{"compound": "SrTiO3", "space_group": "P4mm", "method": "LDA (VWN)", "computed Eg (direct) [eV]": 2.181, "lab value": "SrTiO3 (cubic perovskite): smallest direct gap = 3.75 eV (Γ-Γ)"}
{"compound": "W₂Mo₂STe₇", "system": "two-dimensional structure", "method": "DFT (LDA)", "electronic DOS in a window of about ±0.2 eV centered on the Fermi energy [states/eV per atom]": 0.308}
{"compound": "Nb₂W₂Mo", "space_group": "#12", "system": "under biaxial strain of -1% in the (001) plane", "method": "DFT (LDA)", "maximum first-shell Mo–neighbour separation r_max [Å]": 2.785, "out-of-plane strain ε⊥ for the (001) orientation [%]": 1.212}
{"compound": "V₂Nb₃Ta₂C₇", "space_group": "#160", "system": "-3% strain applied along the [0001] axis", "method": "DFT-PBEsol", "electronic DOS in a window of about ±0.4 eV centered on the Fermi energy [states/eV per atom]": 0.402, "total energy per atom referenced to zero strain [meV per atom]": 12.37, "uniaxial stress (+ tensile, − compressive) [GPa]": -13.00}
{"compound": "TaWC₂", "space_group": "#166", "system": "+1.2% strain applied along the [11̄00] axis", "method": "rev-vdW-DF2", "⟨vF⟩ [10⁵ m/s]": 7.257}
{"compound": "TeMoO₆", "system": "two-dimensional structure, cell parameters taken from WMoO₆", "method": "DFT-PBEsol", "remark": "doubtful", "vacuum work function [eV]": 8.06}
{"compound": "Ge₃Si", "space_group": "#186", "method": "GW (G0W0@PBE)", "remark": "doubtful: the step to a band edge, which was taken from another method's bands, may not hold here", "computed Eg (direct) [eV]": 0.812}
{"compound": "FeCoB₂", "space_group": "#11", "method": "DFT-PBEsol", "electronic DOS in a window of about ±0.2 eV centered on the Fermi energy [states/eV per atom]": 0.666, "spin polarization ratio near the Fermi energy [%]": -66.43, "largest local magnetic moment (spin contribution) [μB]": 1.051}
{"compound": "La₂NClI₂", "space_group": "#115", "method": "DFT-PBEsol", "average volume per atom [Å^3/atom]": 28.2}
{"compound": "TiNbRu₄Al₂", "space_group": "#123", "method": "vdW-DF", "formation energy per atom [eV per atom]": -0.73}
{"compound": "Ti₂ZnN₂", "space_group": "#99", "system": "pressurized to 10 GPa", "method": "DFT-PBE", "computed band gap Eg [eV]": 0.00}
{"compound": "Ni₄GeSi₃", "space_group": "#146", "method": "DFT (LDA)", "formation energy per atom [eV per atom]": -0.42}
{"compound": "Co₂OS", "space_group": "#115", "system": "ferromagnetic configuration", "method": "DFT-HSE06", "largest local magnetic moment (spin contribution) [μB]": 1.000}
{"compound": "Rb₄SnS₄", "space_group": "#215", "method": "DFT-PBE", "computed band gap Eg [eV]": 1.92}
{"compound": "HfTaVC₃", "space_group": "#15", "method": "DFT-PBE", "mean V-site bond distance (CN = 6) [Å]": 2.200}
{"compound": "AlBP₂", "space_group": "#25", "method": "HSE06@PBE", "computed Eg (direct) [eV]": 1.160}
{"compound": "Sr₂InVS₆", "space_group": "#25", "method": "DFT-PBEsol", "average volume per atom [Å^3/atom]": 23.9}
{"compound": "Ag₂TaNbO₆", "space_group": "#148", "method": "DFT-PBEsol", "ρ_calc [g/cm³]": 8.144, "average nearest-neighbor distance ⟨dNN⟩ [Å]": 2.063, "lattice parameter along the a axis [Å]": 5.470, "lattice parameter c [Å]": 13.82, "mean Ag-site bond distance (CN = 3) [Å]": 2.353}
{"compound": "Ba₂Hf₂O₅S", "space_group": "#139", "system": "-0.75% strain applied along the [110] axis", "method": "DFT-PBE", "mean ε_trans [%]": 0.186}
{"compound": "WMoO6", "system": "sheet, +0.5% uniaxial strain along a shortest lattice vector", "method": "revTPSS", "remark": "doubtful", "electron affinity [eV]": 6.83}
{"compound": "Hf3TiO8", "space_group": "P-43m", "method": "DFT-PBEsol", "average volume per atom [Å^3/atom]": 10.5}
{"compound": "KLaFeTaO₆", "space_group": "#216", "method": "PET-OMat-S (machine-learned potential)", "average volume per atom [Å^3/atom]": 12.4}
{"compound": "PbSiP₂", "space_group": "#156", "method": "RPBE+D3", "average volume per atom [Å^3/atom]": 26.6}
{"compound": "Ti₅Si₃C", "space_group": "#193", "system": "under biaxial strain of +0.5% in the (0001) plane", "method": "DFT-PBEsol", "lattice parameter along the a axis [Å]": 7.447, "lattice parameter c [Å]": 5.091, "ρ_calc [g/cm³]": 4.558, "average nearest-neighbor distance ⟨dNN⟩ [Å]": 2.384, "minimum first-shell coordination distance d_min of C [Å]": 2.146, "maximum first-shell C–neighbour separation r_max [Å]": 2.146}